Simulation summary

r2SCAN meta-GGA gives Ru at the bcc Mo Σ3(110) twist grain boundary (one solute atom per 0.84 nm²) (remark: this method missed its lab check) a minimum segregation energy over all sites, relative to a substitutional site in bulk Mo (negative if bound) of -0.42 eV.